r2SCAN predicts that Sc2Ga2Te in No. 166 has a bare intraband plasma frequency ħω_p of 2.39 eV, an energy of the lowest-lying plasmon of 15.60 eV, a fraction of incident sunlight absorbed by an opaque specimen of 52 %, a daylight transmission at 10 nm thickness of 23 %, a width of the hyperbolic region of 0.00 eV and an average interband ε₂ between 800 and 2500 nm of 21.
r2SCAN+rVV10 predicts that Tl3LaPr2Te6 in No. 12 has a cell volume per atom of 36.7 Å3/atom.